HSE06 run on m-hafnia, defect pair of interstitial Cu and Al substituting for Hf, charge +1, spin 1/2, about C1 symmetry, nucleus: Cu with 5 O at 1.90 to 2.30 Å, 1 Al at 2.49 Å and 1 Hf at 2.69 Å, part of the defect and with the most spin (remark: not checked against measurements) finished: copper-63 quadrupolar coupling constant = 52.5 MHz, η = 0.10